Calculated properties

According to r2SCAN, Sr₂Cu(PO₄)₂ (C2/m, #12) has an n-type DOS effective mass of 11 m0, a Nc at 300 K of 8.7e+20 per cm³, an energy difference from the first conduction band to the next with the same spin of 2.83 eV, a valence-band hole effective mass of 9.5 m0, a hole density-of-states effective mass of 9.6 m0 and a NV (300 K) of 7.5e+20 per cm³. At the r2SCAN+rVV10 level, Rb₂BaSnSe₄ (I-42m, #121) shows an n-type DOS effective mass of 0.38 m0, a Nc at 300 K of 6e+18 per cm³, an energy separation between the two lowest conduction bands of 1.33 eV, a valence-band hole effective mass of 1.9 m0, a hole density-of-states effective mass of 2.5 m0 and a NV (300 K) of 9.7e+19 per cm³. At the r2SCAN level, InSb(P2O7)2 (Pna21) shows an n-type DOS effective mass of 1.0 m0, a Nc at 300 K of 2.5e+19 per cm³, an energy separation between the two lowest conduction bands of 0.10 eV, a valence-band hole effective mass of 15 m0, a hole density-of-states effective mass of 9.2 m0 and a NV (300 K) of 7e+20 per cm³. According to r2SCAN, BaLa₂PdO₅ (P4/mbm, #127) has an n-type DOS effective mass of 26 m0, a Nc at 300 K of 3.4e+21 per cm³, an energy separation between the two lowest conduction bands of 0.00 eV, a valence-band hole effective mass of 3.3 m0, a hole density-of-states effective mass of 6.8 m0 and a NV (300 K) of 4.4e+20 per cm³. According to r2SCAN+U+rVV10, C₁₄H₂₀MnN₂O₁₄ (P-1, #2) has an n-type DOS effective mass of 15 m0, a Nc at 300 K of 1.5e+21 per cm³, an energy difference from the first conduction band to the next with the same spin of 0.06 eV, an energy separation to the opposite-spin conduction band minimum of 0.00 eV, a hole density-of-states effective mass of 13 m0 and a NV (300 K) of 1.2e+21 per cm³. According to r2SCAN+rVV10, Ba₃SrBr₈ (I4/mmm, #139) has an n-type DOS effective mass of 0.71 m0, a Nc at 300 K of 1.5e+19 per cm³, an energy separation between the two lowest conduction bands of 0.29 eV, a valence-band hole effective mass of 1.0 m0, a hole density-of-states effective mass of 3.3 m0 and a NV (300 K) of 1.5e+20 per cm³. At the r2SCAN level, Cs2SO4 (Pnma) shows an n-type DOS effective mass of 0.43 m0, a Nc at 300 K of 7.1e+18 per cm³, an energy separation between the two lowest conduction bands of 0.82 eV, a valence-band hole effective mass of 12 m0, a hole density-of-states effective mass of 15 m0 and a NV (300 K) of 1.4e+21 per cm³. At the r2SCAN level, Na2Hg(SO4)2 (C2/c) shows an n-type DOS effective mass of 0.71 m0, a Nc at 300 K of 1.5e+19 per cm³, an energy separation between the two lowest conduction bands of 0.76 eV, a valence-band hole effective mass of 2.2 m0, a hole density-of-states effective mass of 3.6 m0 and a NV (300 K) of 1.7e+20 per cm³.